First-principles data

crystal & space group & system & functional & remark & result \\
\hline
Al & Fm-3m & cleavage fracture on a (111) plane decorated with Re_Al substitutional defects, Γ_Re = 3.63 nm⁻² (1 per 4 primitive 2D cells), cell charge q = 0, cleaved between atomic planes spaced by 2.30 Å & r²SCAN+rVV10 on r²SCAN geometries & not checked against measurements & change in the work of rigid separation from the pure host value, per rhenium atom 0.95 eV; ideal cleavage strength (rigid separation, estimated at the opening where the r2SCAN stress peaks) 18.2 GPa; relative change in peak traction compared with the pure crystal, estimated at the r2SCAN peak opening 30.1 % \\
Co & P63/mmc & cleavage through a sheet of Re on Co sites in the (0001) plane, 4.78 Re per nm² or 1 per 4 primitive cells of the plane, neutral cell, cut between atomic planes 1.98 Å apart & r²SCAN on rescaled PBEsol geometries & not checked against measurements & change in the work of rigid separation from the pure host value, per rhenium atom 0.24 eV; maximum traction under rigid separation (estimated at the PBEsol peak-traction opening) 35.3 GPa; relative change in peak traction with respect to the pure crystal, estimated at the PBEsol peak opening 1.8 % \\